compound, space group, theory, remark, result
KCo4O8, No. 2, r2SCAN, the magnetic order is undecided, maximum local moment m_max 0.58 μB; Js 0.00 T; magnitude of the spin polarization at the Fermi level 0.0 %; E(lowest non-FM order) − E(FM) -3 meV per magnetic atom
rhombohedral perovskite HgTiO3, No. 161, LDA, -, average volume per atom 11.0 Å³/atom